First-principles data

compound; space group; method; result
AuCrF6; R-3; r²SCAN+U; magnetisation 0.12 T
SrLaZn4; Pmmm; r²SCAN; "interband ε2 (0.5 eV) 76; interband ε2 (0.75 eV) 51; interband ε2 (1 eV) 41; interband ε2 (1.25 eV) 28; interband ε2 (1.5 eV) 16; interband ε2 (2 eV) 8.4"
La9InSn2; P4/mmm; r²SCAN; "resistivity times mean free path along worst axis 18.7 ×10⁻¹⁶ Ω m²; spin polarisation of current 10 %"
CaCu2; Imma; r²SCAN; "mean Bader basin volume (Ca) 13.9 Å³; mean Bader basin volume (Cu) 20.4 Å³"
VFePd2; P4/mmm; r²SCAN; "mean Bader basin volume (V) 10.4 Å³; mean Bader basin volume (Fe) 12.0 Å³; mean Bader basin volume (Pd) 16.9 Å³"
VMoMn4; C2; r²SCAN; volume 13.5 Å³ per atom
V2FePt3; Cmmm; r²SCAN; largest spin moment within a sphere 3.15 μB
La6Co2Ge; Immm; r²SCAN; "mean Bader charge (La) 0.77 e; mean Bader charge (Co) -1.46 e; mean Bader charge (Ge) -1.72 e"
Ba2In2Sb2P; P-1; r²SCAN+rVV10; "field gradient Vzz (Ba) -3.66 ×10²¹ V/m²; field gradient's asymmetry (Ba) 0.96; quadrupole coupling size (Ba) 20.9 MHz; highest NQR line (Ba) 11.9 MHz; field gradient Vzz (In) 5.81 ×10²¹ V/m²; field gradient's asymmetry (In) 0.18"
K3CdPu2O9; P-3m1; r²SCAN; "electron density of states mass 3.3 m_e; effective density of conduction states at 300 K 1.5e+20 per cm³; distance to the next conduction band of its spin 0.14 eV; distance to the conduction bottom of the other spin 0.19 eV; hole mass 7.3 m_e; hole density of states mass 4.0 m_e"
Y6Mg5Al; Cmmm; r²SCAN; "absorption of a small sphere in water (400 to 700 nm) 18 μm²/μm³; absorption of a small sphere in water (700 to 1350 nm) 6.1 μm²/μm³"
Nb3SeS3; P63/m; r²SCAN; volume 20.6 Å³ per atom